First-principles data

Formula	Symmetry	Theory	Formation enthalpy [eV per atom]
Ga3SbNAs3	Pmm2	GGA-PBEsol	0.07
rhombohedral Ga7P5As2	R3m	GAM	-0.33
monoclinic LuScGa4S8	C2/m	HSE	-1.11
orthorhombic Li2SnSe3	Imm2	GGA-PBEsol	-0.80